Relaxed structures from a DFT study of Ge on Te's site in Mg3CdTe4 (P-43m)

They can include metastable forms and reference structures, such as a clean host or a free molecule. Learned potentials proposed many of the starting structures, and made any amorphous part.

A periodic cell (Cd6GeMg18Te23, charge -2), relaxed in r2SCAN+rVV10 with forces of up to 0.11 eV/Å left:
48
Lattice="6.4584 -6.4584 6.4584 6.4584 -6.4584 -6.4584 6.4584 12.9167 0" pbc="T T T"
Cd 6.797 -6.149 -6.155
Te 11.31 4.847 -4.89
Te 8.114 1.603 -4.838
Ge 8.233 -4.686 -4.667
Mg 9.545 -6.374 -3.341
Mg 6.548 -3.359 -3.347
Mg 12.844 -3.234 -3.23
Mg 9.679 -0.063 -3.228
Mg 12.878 3.27 -3.24
Mg 9.747 6.427 -3.243
Te 14.552 -1.658 -1.663
Te 4.811 1.658 -1.663
Te 8.085 4.829 -1.653
Te 11.282 -4.869 -1.621
Te 8.045 -1.629 -1.619
Te 11.269 1.617 -1.641
Te 14.567 4.775 -1.621
Te 11.256 8.113 -1.624
Mg 9.742 -9.727 -0.027
Cd 6.474 -6.452 -0.05
Cd 12.91 -6.516 -0.002
Mg 3.209 -3.176 -0.023
Mg 9.668 -3.246 -0.043
Mg 16.165 -3.232 0.008
Cd 6.405 0.004 -0.002
Cd 12.937 -0.009 -0.015
Mg 9.675 3.231 -0.012
Cd 6.455 6.473 0.015
Mg 3.071 3.088 0.077
Te 8.091 -4.83 1.633
Te 11.282 -1.646 1.613
Te 14.574 1.611 1.633
Te 8.063 1.665 1.628
Te 4.808 4.814 1.581
Te 11.278 4.824 1.614
Te 8.088 8.122 1.64
Te 11.263 -8.111 1.656
Te 4.81 -1.64 1.659
Mg 9.669 -6.489 3.246
Mg 6.421 -3.256 3.24
Mg 12.928 -3.258 3.204
Mg 9.662 0.001 3.193
Mg 12.947 3.243 3.213
Mg 9.698 6.486 3.226
Te 8.107 -1.643 4.782
Te 11.281 1.631 4.784
Te 14.489 4.849 4.837
Te 11.325 8.015 4.847

A periodic cell (Cd6GeMg18Te23, atomic moments summing to 0.9 μB), relaxed in r2SCAN+rVV10:
48
Lattice="6.4584 -6.4584 6.4584 6.4584 -6.4584 -6.4584 6.4584 12.9167 0" pbc="T T T"
Cd 6.341 -6.251 -6.266
Ge 8.116 -4.892 -4.912
Te 11.356 -1.617 -4.793
Te 8.095 1.604 -4.814
Te 11.215 4.807 -4.82
Mg 9.796 -6.335 -3.305
Mg 6.381 -3.333 -3.329
Mg 9.703 -0.024 -3.226
Mg 12.911 3.26 -3.249
Mg 9.642 6.45 -3.232
Te 8.099 -7.974 -1.742
Te 8.092 -1.749 -1.737
Te 17.67 1.669 -1.661
Te 11.357 -4.814 -1.607
Te 14.573 -1.627 -1.629
Te 4.847 1.593 -1.64
Te 11.299 1.63 -1.646
Te 8.088 4.795 -1.623
Te 11.228 8.099 -1.632
Cd 6.513 -0.072 -0.069
Mg 16.074 3.282 -0.064
Cd 12.942 -6.518 0.014
Cd 6.456 -6.433 -0.022
Mg 16.133 -3.261 -0.007
Mg 3.197 -3.155 -0.011
Mg 9.693 -3.248 -0.013
Cd 12.925 0.004 0.011
Mg 9.707 3.205 0.007
Cd 6.479 6.481 -0.022
Mg 3.352 3.154 0.118
Te 11.231 -8.106 1.618
Te 8.095 -4.824 1.634
Te 11.282 -1.65 1.626
Te 4.867 -1.632 1.625
Te 8.113 1.571 1.617
Te 14.536 1.681 1.639
Te 11.295 4.83 1.617
Te 8.097 8.121 1.623
Mg 12.918 -3.245 3.222
Mg 6.524 3.214 3.224
Mg 9.68 6.46 3.197
Mg 9.646 -6.479 3.261
Mg 6.47 -3.239 3.255
Mg 9.684 -0.055 3.258
Mg 12.927 3.284 3.272
Te 11.277 1.627 4.804
Te 7.994 -7.978 4.926
Te 8.148 -1.735 4.911

A periodic cell (Cd6GeMg18Te23, charge +2), relaxed in r2SCAN+rVV10:
48
Lattice="6.4584 -6.4584 6.4584 6.4584 -6.4584 -6.4584 6.4584 12.9167 0" pbc="T T T"
Ge 5.923 -5.349 -5.291
Te 8.185 1.77 -4.801
Te 11.307 5.056 -4.84
Te 11.28 -1.573 -4.731
Mg 12.852 3.291 -3.26
Mg 5.994 -3.158 -3.182
Mg 9.608 0.033 -3.183
Mg 9.536 6.435 -3.154
Mg 10.041 -6.775 -2.871
Te 2.029 -1.941 -1.928
Te 7.982 -1.76 -1.782
Te 11.239 1.692 -1.657
Te 11.293 -4.726 -1.637
Te 14.493 -1.613 -1.632
Te 4.855 1.552 -1.611
Te 7.978 4.826 -1.558
Te 14.494 4.823 -1.629
Te 11.305 7.889 -1.553
Te 11.39 -11.348 -1.406
Mg 3.651 3.643 -0.358
Cd 1.307 -0.156 -0.052
Cd 13.07 -6.256 -0.026
Mg 9.622 -3.175 -0.018
Mg 16.177 -3.086 -0.041
Cd 6.574 -0.063 0.006
Cd 12.854 0.033 -0.029
Mg 16.078 3.22 0
Mg 9.688 3.289 -0.001
Cd 6.491 6.54 0.12
Mg 9.791 9.516 0.061
Cd 6.528 -6.513 0.154
Te 11.326 -7.976 1.399
Te 4.878 -1.691 1.635
Te 11.249 -1.621 1.615
Te 8.127 1.633 1.605
Te 14.514 1.611 1.616
Te 8.103 -4.776 1.674
Te 11.258 4.842 1.709
Te 8.136 8.134 1.763
Mg 9.798 -6.415 3.077
Mg 12.888 -3.213 3.213
Mg 9.747 0.075 3.213
Mg 6.509 3.226 3.176
Mg 12.865 3.175 3.211
Mg 6.487 -3.273 3.334
Mg 9.706 6.446 3.354
Te 8.098 -1.554 4.796
Te 11.299 1.666 4.91

A periodic cell (Cd6GeMg18Te23, charge +4), relaxed in r2SCAN+rVV10 with forces of up to 0.17 eV/Å left:
48
Lattice="6.4584 -6.4584 6.4584 6.4584 -6.4584 -6.4584 6.4584 12.9167 0" pbc="T T T"
Te 11.224 4.812 -4.785
Te 11.201 -1.734 -4.727
Ge 9.414 -3.551 -3.529
Mg 9.674 0.176 -3.263
Mg 12.859 3.199 -3.259
Mg 9.562 6.425 -3.265
Mg 10.093 -6.972 -2.852
Mg 5.88 -2.856 -2.85
Te 8.177 -1.723 -1.766
Te 4.808 1.505 -1.763
Te 11.271 -4.722 -1.731
Te 17.669 1.694 -1.663
Te 8.031 4.733 -1.654
Te 14.559 -1.612 -1.615
Te 11.283 1.624 -1.635
Te 14.45 4.799 -1.647
Te 11.163 7.995 -1.615
Mg 3.636 3.632 -0.558
Cd 6.614 6.618 -0.225
Mg 9.744 3.272 -0.055
Mg 16.137 -3.203 -0.015
Cd 12.871 -0.035 -0.024
Mg 15.949 3.115 -0.009
Cd 12.83 6.402 0.008
Mg 9.535 9.55 0.02
Mg 9.679 -3.246 0.117
Cd 13.055 -6.627 0.189
Cd 6.283 0.177 0.178
Te 11.123 -8.097 1.518
Te 8.035 -4.868 1.541
Te 4.825 -1.758 1.517
Te 8.161 1.622 1.532
Te 14.524 -4.79 1.574
Te 11.259 -1.648 1.638
Te 14.438 1.571 1.648
Te 11.252 4.802 1.663
Te 8.001 8.018 1.692
Mg 9.517 -6.491 3.149
Mg 6.449 -3.347 3.147
Mg 12.888 -3.26 3.164
Mg 9.659 -0.006 3.164
Mg 6.693 3.228 3.185
Mg 12.845 3.167 3.221
Mg 9.671 6.437 3.216
Te 7.976 -1.619 4.715
Te 11.179 1.592 4.828
Te 14.532 4.755 4.809
Cd 12.498 6.097 6.077

A periodic cell (Cd6GeMg18Te23, charge -1, atomic moments summing to 0.4 μB), relaxed in r2SCAN+rVV10 with forces of up to 0.11 eV/Å left:
48
Lattice="6.4584 -6.4584 6.4584 6.4584 -6.4584 -6.4584 6.4584 12.9167 0" pbc="T T T"
Cd 6.592 -6.374 -6.153
Ge 7.994 -4.733 -4.759
Te 11.35 -1.595 -4.793
Te 8.062 1.596 -4.831
Te 11.221 4.768 -4.828
Mg 9.694 -6.335 -3.551
Mg 6.457 -3.181 -3.392
Mg 12.937 -3.237 -3.208
Mg 9.695 -0.002 -3.221
Mg 6.445 3.195 -3.215
Mg 12.913 3.265 -3.227
Mg 9.698 6.468 -3.249
Te 8.143 -7.994 -1.763
Te 11.277 -4.868 -1.697
Te 4.824 -4.775 -1.69
Te 8.093 -1.646 -1.662
Te 14.579 -1.631 -1.639
Te 4.808 1.631 -1.587
Te 11.291 1.639 -1.623
Te 17.772 1.577 -1.563
Te 8.094 4.818 -1.646
Mg 9.668 -9.65 -0.092
Cd 6.474 -6.427 -0.089
Mg 9.687 -3.271 -0.052
Cd 12.891 -6.506 -0.037
Mg 16.124 -3.276 -0.006
Mg 3.221 -3.211 -0.043
Cd 6.483 -0.026 -0.009
Cd 12.924 -0.013 0.008
Mg 9.683 3.224 0.014
Cd 6.488 6.489 -0.012
Mg 3.263 3.098 0.258
Te 11.167 -8.025 1.614
Te 8.078 -4.817 1.623
Te 4.887 -1.701 1.618
Te 11.279 -1.678 1.618
Te 14.556 1.661 1.607
Te 11.296 4.856 1.589
Te 8.11 8.116 1.645
Te 8.113 1.604 1.663
Mg 12.911 3.247 3.207
Mg 9.729 6.489 3.235
Mg 9.616 -6.447 3.287
Mg 6.463 -3.277 3.302
Mg 9.667 -0.092 3.263
Te 11.272 1.613 4.788
Te 8.149 -1.748 4.931
Te 14.466 4.837 4.862

A periodic cell (Cd6GeMg18Te23, charge +1, atomic moments summing to 1.3 μB), relaxed in r2SCAN+rVV10:
48
Lattice="6.4584 -6.4584 6.4584 6.4584 -6.4584 -6.4584 6.4584 12.9167 0" pbc="T T T"
Ge 8.03 -4.881 -4.896
Te 11.299 -1.659 -4.803
Te 8.097 1.641 -4.818
Te 11.273 4.849 -4.8
Mg 9.758 -6.519 -3.18
Mg 6.392 -3.171 -3.188
Mg 9.706 0.01 -3.247
Mg 6.461 3.225 -3.219
Mg 12.902 3.216 -3.236
Mg 9.634 6.474 -3.232
Te 11.294 -4.812 -1.655
Te 8.14 -1.671 -1.667
Te 14.51 4.855 -1.657
Te 11.273 8.084 -1.652
Te 11.275 -11.225 -1.627
Te 1.655 -1.625 -1.63
Te 14.559 -1.628 -1.625
Te 4.841 1.59 -1.625
Te 11.28 1.632 -1.635
Te 8.094 4.811 -1.627
Mg 3.315 3.276 -0.061
Cd 12.937 -6.438 -0.004
Mg 9.711 -3.245 0.013
Mg 16.146 -3.221 0.002
Cd 6.52 -0.025 -0.013
Cd 12.91 -0.002 0.002
Mg 9.698 3.228 0.004
Mg 16.096 3.257 -0.002
Cd 6.469 6.447 0
Cd 12.894 6.473 0.019
Mg 9.68 9.67 0.007
Te 11.282 -8.086 1.601
Te 8.095 -4.822 1.627
Te 4.83 -1.631 1.603
Te 11.294 -1.65 1.64
Te 8.124 1.606 1.634
Te 14.523 1.663 1.636
Te 11.27 4.839 1.645
Te 8.089 8.091 1.642
Mg 9.689 -6.451 3.21
Mg 6.471 -3.223 3.211
Mg 9.716 -0.017 3.242
Mg 6.512 3.217 3.222
Mg 12.883 3.237 3.242
Mg 9.685 6.469 3.244
Te 8.089 -1.649 4.836
Te 11.281 1.63 4.847
Cd 12.837 6.404 6.383

A periodic cell (Cd6GeMg18Te23, charge +4), relaxed in r2SCAN+rVV10:
48
Lattice="6.4584 -6.4584 6.4584 6.4584 -6.4584 -6.4584 6.4584 12.9167 0" pbc="T T T"
Te 8.208 1.616 -4.889
Te 11.432 4.851 -4.904
Mg 9.78 -0.076 -3.422
Mg 9.763 6.459 -3.403
Mg 12.889 3.115 -3.3
Mg 6.663 3.208 -3.268
Mg 9.999 -6.733 -2.892
Mg 5.346 -2.019 -2.36
Te 4.889 1.435 -1.918
Te 4.906 -4.754 -1.66
Te 8.076 -1.695 -1.676
Te 11.276 1.515 -1.714
Te 14.474 4.791 -1.656
Te 8.248 4.865 -1.706
Te 11.296 -4.707 -1.631
Ge 7.769 -4.54 -1.602
Te 14.576 -1.688 -1.649
Mg 3.577 3.46 -0.578
Cd 12.965 -0.027 -0.08
Mg 9.743 3.179 -0.122
Mg 16.157 3.161 -0.057
Cd 6.483 6.371 -0.106
Cd 13.031 -6.377 -0.046
Mg 16.23 -3.216 -0.036
Mg 9.544 9.605 0.045
Mg 9.954 -2.965 0.104
Cd 6.507 0.104 0.051
Cd 12.664 6.133 0.064
Te 7.967 -4.693 1.242
Te 11.356 -8.106 1.437
Te 4.72 -1.561 1.475
Te 14.607 1.597 1.536
Te 4.834 4.674 1.492
Te 8.153 1.66 1.568
Te 8.045 7.99 1.599
Te 11.45 -1.532 1.782
Te 11.194 4.653 1.762
Mg 9.644 -6.377 2.72
Mg 6.4 -3.135 3.033
Mg 6.537 3.248 3.141
Mg 9.732 0.1 3.217
Mg 13.033 3.111 3.187
Mg 9.634 6.439 3.224
Te 8.335 -8.074 4.587
Te 4.87 -4.772 4.661
Te 8.039 -1.609 4.655
Te 11.361 1.649 4.825
Cd 12.698 6.11 5.924

A periodic cell (Cd6GeMg18Te23, charge +3, atomic moments summing to 0.4 μB), relaxed in r2SCAN+rVV10:
48
Lattice="6.4584 -6.4584 6.4584 6.4584 -6.4584 -6.4584 6.4584 12.9167 0" pbc="T T T"
Te 11.302 -1.623 -4.82
Te 11.222 4.792 -4.797
Ge 9.569 -3.412 -3.461
Mg 9.674 0.125 -3.252
Mg 12.878 3.188 -3.264
Mg 9.589 6.442 -3.274
Mg 9.88 -6.712 -3.039
Mg 6.087 -2.992 -2.977
Te 8.1 -1.63 -1.657
Te 4.77 1.554 -1.703
Te 17.664 1.674 -1.689
Te 8.073 4.739 -1.677
Te 14.469 4.814 -1.666
Te 11.32 -4.803 -1.629
Te 14.562 -1.627 -1.624
Te 11.272 1.634 -1.636
Te 11.207 8.006 -1.632
Mg 3.378 3.36 -0.216
Cd 6.56 6.561 -0.242
Mg 16.097 -3.249 0.009
Cd 12.878 -0.031 -0.039
Mg 9.695 3.226 -0.014
Mg 16.011 3.162 -0.027
Cd 12.848 6.4 0.012
Mg 9.596 9.591 0.002
Cd 13.008 -6.612 0.088
Mg 9.671 -3.24 0.088
Cd 6.34 0.077 0.069
Te 11.175 -8.118 1.553
Te 8.036 -4.859 1.572
Te 14.482 -4.827 1.611
Te 4.785 -1.698 1.563
Te 11.263 -1.638 1.622
Te 8.103 1.591 1.582
Te 14.472 1.592 1.611
Te 11.239 4.803 1.645
Te 8.008 8.033 1.622
Mg 9.58 -6.481 3.163
Mg 6.43 -3.294 3.158
Mg 12.854 -3.245 3.202
Mg 9.667 -0.028 3.198
Mg 6.61 3.225 3.211
Mg 12.863 3.178 3.188
Mg 9.638 6.443 3.185
Te 8.035 -1.685 4.762
Te 11.192 1.632 4.801
Te 14.547 4.755 4.783
Cd 12.479 6.058 6.038

A periodic cell (Cd6GeMg18Te23, charge +3, atomic moments summing to 0.4 μB), relaxed in r2SCAN+rVV10 with forces of up to 0.10 eV/Å left:
48
Lattice="6.4584 -6.4584 6.4584 6.4584 -6.4584 -6.4584 6.4584 12.9167 0" pbc="T T T"
Te 8.028 1.594 -4.816
Te 11.201 4.832 -4.754
Mg 9.662 -0.01 -3.287
Mg 6.458 3.205 -3.205
Mg 12.824 3.16 -3.245
Mg 9.562 6.482 -3.228
Mg 9.786 -6.794 -2.926
Mg 5.94 -2.876 -2.913
Te 8.131 -1.758 -1.761
Te 11.164 -11.16 -1.666
Te 11.283 -4.805 -1.732
Te 11.245 1.543 -1.656
Te 14.583 -1.622 -1.573
Te 4.832 1.532 -1.562
Te 8.09 4.766 -1.635
Te 14.35 4.794 -1.589
Te 11.154 8.063 -1.568
Mg 3.379 3.55 -0.367
Mg 9.771 3.246 -0.052
Cd 6.497 6.426 -0.063
Cd 12.898 -6.447 0.009
Mg 9.669 -3.259 -0.001
Cd 6.741 -0.069 -0.044
Cd 12.854 -0.061 0.014
Mg 15.961 3.205 0.046
Mg 9.536 9.664 0.038
Mg 16.105 -3.266 0.062
Cd 12.807 6.468 0.092
Te 4.806 -1.563 1.539
Te 11.125 -8.008 1.553
Te 8.029 -4.786 1.601
Te 11.258 -1.725 1.648
Ge 4.567 1.611 1.602
Te 8.216 1.63 1.603
Te 4.84 4.728 1.639
Te 8.002 8.064 1.649
Te 14.429 1.606 1.652
Te 11.227 4.818 1.7
Mg 9.546 -6.409 3.214
Mg 6.401 -3.23 3.168
Mg 9.748 -0.017 3.214
Mg 6.661 3.24 3.234
Mg 9.617 6.478 3.221
Mg 12.838 3.182 3.26
Te 7.967 -1.571 4.728
Te 14.501 4.829 4.819
Te 11.235 1.595 4.896
Cd 12.415 6.122 6.068

A periodic cell (Cd6GeMg18Te23, charge +2), relaxed in r2SCAN+rVV10:
48
Lattice="6.4584 -6.4584 6.4584 6.4584 -6.4584 -6.4584 6.4584 12.9167 0" pbc="T T T"
Ge 7.628 -7.074 -5.352
Te 11.477 4.937 -4.936
Te 11.351 -1.638 -4.756
Te 8.166 1.711 -4.817
Mg 9.749 0.067 -3.253
Mg 9.754 6.456 -3.285
Mg 12.965 -3.254 -3.157
Mg 12.864 3.213 -3.217
Mg 6.517 3.281 -3.232
Mg 9.879 -6.894 -3.073
Mg 6.116 -2.817 -2.837
Te 10.985 -10.881 -1.88
Te 11.224 -4.892 -1.712
Te 8.218 -1.614 -1.643
Te 14.546 -1.616 -1.55
Te 4.898 1.628 -1.645
Te 11.3 1.637 -1.587
Te 8.192 4.83 -1.649
Te 14.367 4.9 -1.57
Te 11.305 8.05 -1.622
Te 1.579 -1.578 -1.474
Mg 3.543 3.516 -0.245
Cd 12.915 -11.593 -0.114
Mg 9.75 -3.267 0.012
Mg 16.238 -3.198 -0.033
Cd 6.675 0.137 -0.027
Mg 9.76 3.27 0.038
Cd 6.538 6.419 -0.008
Mg 9.674 9.604 -0.007
Cd 12.928 -6.317 0.057
Cd 12.931 0.044 0.079
Mg 15.954 3.352 0.075
Cd 6.433 -6.369 0.171
Te 4.912 -1.568 1.399
Te 11.234 -8.009 1.627
Te 11.292 -1.644 1.649
Te 8.135 -4.772 1.697
Te 8.185 1.687 1.706
Te 14.539 1.689 1.744
Te 11.295 4.86 1.733
Te 8.06 8.102 1.65
Mg 6.464 -3.094 3.092
Mg 9.61 6.439 3.248
Mg 9.646 -6.419 3.316
Mg 9.687 -0.053 3.257
Mg 12.84 3.219 3.35
Te 8.007 -1.635 4.897
Te 11.277 1.544 4.876

A periodic cell (Cd6GeMg18Te23, charge +4), relaxed in r2SCAN+rVV10:
48
Lattice="6.4584 -6.4584 6.4584 6.4584 -6.4584 -6.4584 6.4584 12.9167 0" pbc="T T T"
Te 8.214 1.624 -4.797
Te 11.264 4.916 -4.788
Te 11.34 -1.673 -4.706
Mg 6.517 3.145 -3.259
Mg 12.973 3.208 -3.285
Mg 9.809 0.07 -3.199
Mg 10.231 -6.703 -2.983
Mg 9.453 6.229 -3.012
Mg 6.091 -2.643 -2.712
Te 8.021 -7.849 -1.88
Te 1.81 -1.67 -1.698
Te 14.712 -1.66 -1.672
Te 4.942 1.472 -1.668
Te 11.225 8.062 -1.726
Te 11.27 -11.163 -1.568
Te 8.287 -1.623 -1.613
Te 11.412 1.689 -1.603
Te 11.435 -4.779 -1.546
Te 8.014 4.634 -1.447
Mg 3.748 3.526 -0.346
Cd 12.947 -0.16 -0.161
Mg 15.877 3.462 -0.214
Cd 6.502 -6.407 0.006
Cd 13.125 -6.431 -0.003
Mg 16.196 -3.281 -0.025
Cd 6.695 0.027 0.046
Mg 9.82 -3.199 0.081
Mg 9.824 3.199 0.098
Cd 6.47 6.431 0.096
Mg 9.683 9.656 0.078
Te 11.267 -8.139 1.506
Te 4.985 -1.697 1.545
Te 8.131 -4.793 1.58
Te 14.721 1.567 1.553
Ge 17.551 1.617 1.619
Te 11.415 -1.6 1.686
Te 8.228 1.624 1.697
Te 11.435 4.856 1.656
Te 8.143 8.068 1.653
Mg 9.702 -6.395 3.128
Mg 6.597 -3.225 3.226
Mg 6.605 3.205 3.239
Mg 13.038 3.206 3.223
Mg 9.759 6.461 3.2
Mg 9.814 0.03 3.269
Te 8.193 -1.654 4.825
Te 11.438 1.65 4.856
Cd 12.589 5.974 5.914

A periodic cell (Cd6GeMg18Te23, charge +3, atomic moments summing to 0.4 μB), relaxed in r2SCAN+rVV10:
48
Lattice="6.4584 -6.4584 6.4584 6.4584 -6.4584 -6.4584 6.4584 12.9167 0" pbc="T T T"
Ge 5.284 -5.093 -5.065
Te 11.319 -1.62 -4.757
Te 8.171 1.699 -4.802
Te 11.307 4.916 -4.844
Mg 12.978 3.23 -3.256
Mg 9.745 0.08 -3.238
Mg 6.497 3.231 -3.231
Mg 9.53 6.428 -3.173
Mg 10.159 -6.8 -2.906
Mg 6.193 -2.805 -2.844
Te 1.89 -1.806 -1.795
Te 8.09 -8.046 -1.678
Te 11.326 1.709 -1.66
Te 11.362 7.987 -1.698
Te 11.311 -11.282 -1.553
Te 11.346 -4.763 -1.603
Te 8.236 -1.594 -1.607
Te 14.544 -1.607 -1.627
Te 4.924 1.531 -1.638
Te 8.072 4.793 -1.559
Mg 3.675 3.583 -0.371
Mg 16.128 -3.2 -0.062
Cd 13.051 -6.348 0.009
Cd 12.851 -0.019 -0.049
Mg 15.998 3.244 0.016
Mg 9.763 3.264 0.018
Mg 9.785 9.57 0.029
Cd 6.528 -6.475 0.07
Mg 9.749 -3.212 0.07
Cd 6.637 0.041 0.068
Cd 6.499 6.479 0.066
Te 11.347 -8.111 1.505
Te 8.146 -4.83 1.636
Te 4.957 -1.703 1.574
Te 14.503 1.583 1.611
Te 11.314 -1.613 1.684
Te 8.191 1.686 1.666
Te 11.337 4.858 1.672
Te 8.161 8.1 1.664
Mg 9.784 -6.431 3.133
Mg 6.57 -3.256 3.245
Mg 9.751 0.057 3.247
Mg 6.534 3.232 3.219
Mg 12.903 3.173 3.208
Mg 9.68 6.411 3.247
Te 8.112 -1.596 4.816
Te 11.336 1.652 4.893
Cd 13.027 6.078 6.065

A periodic cell (Cd12GeMg36Te47, charge -2), relaxed in r2SCAN+rVV10:
96
Lattice="6.4584 12.9167 6.4584 6.4584 6.4584 -12.9167 -6.4584 12.9167 -6.4584" pbc="T T T"
Ge 1.783 21.157 -17.58
Mg 3.076 19.448 -16.289
Te 4.811 14.528 -14.557
Te 1.631 17.7 -14.558
Te 4.799 20.961 -14.57
Cd -0.018 19.362 -12.986
Mg 3.212 22.584 -12.97
Cd 6.438 12.846 -12.931
Mg 3.208 16.129 -12.933
Cd 6.44 19.397 -12.932
Te 4.794 11.263 -11.274
Te 1.628 14.537 -11.287
Te 8.074 14.519 -11.299
Te -1.64 17.735 -11.304
Te 4.82 17.721 -11.292
Te 1.619 20.992 -11.306
Te 4.813 24.176 -11.301
Mg 6.544 9.538 -9.821
Mg 3.215 12.886 -9.704
Mg -0.023 16.122 -9.702
Mg 6.447 16.118 -9.702
Mg 3.212 19.357 -9.711
Mg 6.456 22.591 -9.701
Mg 3.225 25.82 -9.705
Mg 6.421 29.097 -9.726
Te 4.78 8.096 -8.101
Te 1.605 11.277 -8.092
Te 8.049 11.267 -8.098
Te 4.801 14.539 -8.098
Te -1.654 14.551 -8.132
Te 1.622 17.731 -8.111
Te 8.077 17.716 -8.106
Te 4.812 20.992 -8.107
Te 1.62 24.187 -8.108
Te 8.09 24.175 -8.1
Te 4.816 27.454 -8.111
Mg 3.209 9.668 -6.474
Cd -0.079 12.904 -6.471
Cd 6.471 12.905 -6.469
Mg 3.203 16.127 -6.468
Cd 6.468 19.369 -6.462
Mg 3.223 22.596 -6.466
Mg 9.736 22.562 -6.494
Cd 6.455 25.822 -6.471
Mg -3.38 15.991 -6.371
Mg 9.709 16.153 -6.447
Cd -0.018 19.359 -6.446
Cd -6.117 13.244 -6.131
Te -1.651 17.722 -4.872
Te 11.308 17.759 -4.896
Te 1.621 8.082 -4.828
Te -1.651 11.244 -4.823
Te 4.805 11.276 -4.832
Te 1.605 14.533 -4.838
Te 8.086 14.555 -4.82
Te 4.808 17.73 -4.837
Te 1.633 21.01 -4.834
Te 8.101 20.997 -4.83
Te 4.814 24.188 -4.835
Mg 6.444 9.668 -3.252
Mg 9.732 19.33 -3.265
Mg 3.204 6.43 -3.241
Mg -0.026 9.673 -3.247
Mg 3.2 12.9 -3.244
Mg -0.066 16.123 -3.248
Mg 6.451 16.141 -3.234
Mg -3.249 19.31 -3.248
Mg 3.207 19.362 -3.234
Mg 0.007 22.61 -3.212
Mg 6.453 22.587 -3.241
Mg 3.193 25.788 -3.194
Te 1.634 4.805 -1.664
Te 4.814 8.08 -1.656
Te 1.61 17.714 -1.651
Te -1.664 20.987 -1.664
Te 1.619 11.262 -1.638
Te 4.807 14.536 -1.649
Te 8.085 17.734 -1.645
Te 4.802 20.999 -1.648
Te 1.563 24.216 -1.616
Mg 3.21 9.66 -0.011
Cd 6.451 12.911 0.007
Mg 3.212 16.134 -0.005
Mg 9.678 16.13 -0.01
Cd -0.015 19.377 -0.017
Cd 6.444 19.368 -0.009
Mg 3.189 22.64 -0.038
Te 4.808 11.257 1.616
Te 1.643 14.53 1.644
Te 8.087 14.541 1.634
Te 4.814 17.722 1.625
Te 1.621 21.003 1.621
Mg 3.213 19.364 3.213
Mg 3.254 12.917 3.253
Mg 6.42 16.107 3.267
Te 4.854 14.476 4.849

A periodic cell (Cd12GeMg36Te47, atomic moments summing to 0.9 μB), relaxed in r2SCAN+rVV10:
96
Lattice="6.4584 12.9167 6.4584 6.4584 6.4584 -12.9167 -6.4584 12.9167 -6.4584" pbc="T T T"
Mg -0.017 16.196 -16.158
Mg 3.215 12.935 -16.143
Mg 3.224 25.823 -16.141
Te 4.819 14.559 -14.552
Te 1.652 17.847 -14.639
Te 4.804 27.474 -14.553
Mg 3.203 16.205 -12.979
Cd -0.033 12.947 -12.907
Cd -0.006 19.381 -12.921
Mg 3.224 22.607 -12.926
Cd 6.454 25.862 -12.906
Cd 6.349 6.676 -12.718
Te 4.807 11.271 -11.317
Te 1.64 14.59 -11.31
Te -1.638 17.744 -11.28
Te 4.808 17.747 -11.301
Te 1.631 21.015 -11.285
Te 8.087 21.022 -11.274
Te 4.806 24.213 -11.291
Te 8.087 27.502 -11.267
Mg 6.393 9.598 -9.778
Mg -0.024 9.705 -9.68
Mg 3.226 12.929 -9.716
Mg 6.441 16.142 -9.714
Mg 0.007 16.16 -9.686
Mg 3.23 19.382 -9.692
Mg 9.662 19.367 -9.691
Mg 6.44 22.617 -9.692
Mg 3.22 25.847 -9.687
Mg -3.276 12.914 -9.634
Te 8.068 11.194 -8.18
Te 4.791 8.069 -8.109
Te 1.654 11.281 -8.109
Te -1.614 14.544 -8.086
Te 4.83 14.538 -8.111
Te 1.646 17.748 -8.084
Te 8.06 17.735 -8.105
Te 4.806 21.026 -8.089
Te 11.213 21.026 -8.111
Te 1.625 24.21 -8.089
Te 8.048 24.237 -8.097
Te 4.813 27.503 -8.103
Mg -3.278 9.752 -6.461
Cd 0.04 12.917 -6.46
Cd 6.473 12.858 -6.52
Mg 3.253 16.144 -6.466
Mg 9.651 16.138 -6.47
Cd 6.443 19.381 -6.465
Mg 9.632 22.618 -6.483
Cd -0.027 6.476 -6.446
Mg 3.218 9.676 -6.449
Cd 0.034 19.41 -6.447
Mg 3.224 22.627 -6.444
Mg -3.121 16.091 -6.335
Ge -4.801 14.487 -4.894
Te 8.064 14.516 -4.855
Te 1.643 8.067 -4.793
Te -1.614 11.296 -4.832
Te 4.833 11.269 -4.839
Te 1.666 14.554 -4.819
Te 11.209 17.733 -4.826
Te -1.57 17.77 -4.785
Te 4.816 17.753 -4.816
Te 8.065 21.023 -4.82
Te 1.634 21.059 -4.782
Te 4.799 24.231 -4.799
Mg -3.128 13.044 -3.288
Mg -0.004 3.225 -3.187
Mg 3.214 6.411 -3.176
Mg 0.004 9.688 -3.224
Mg 6.455 9.685 -3.223
Mg 3.252 12.905 -3.228
Mg 6.447 16.128 -3.244
Mg 0.069 16.17 -3.206
Mg 3.238 19.404 -3.216
Mg 9.627 19.353 -3.228
Mg 0.006 22.665 -3.165
Te 4.821 8.085 -1.63
Te 1.649 11.275 -1.633
Te -1.574 14.589 -1.613
Te 4.819 14.553 -1.624
Te 8.045 17.731 -1.617
Te 1.667 17.774 -1.598
Te 4.799 21.053 -1.607
Te 1.665 4.742 -1.537
Te 1.541 24.317 -1.521
Cd 0.005 6.454 -0.014
Mg 3.237 9.681 0.013
Cd 0.022 12.909 0.01
Cd 6.455 12.925 0.019
Mg 3.246 16.155 0.026
Mg 9.669 16.152 0.009
Te 1.634 8.082 1.635
Te 4.819 11.284 1.646
Te 8.087 14.561 1.656
Te 4.832 17.751 1.671
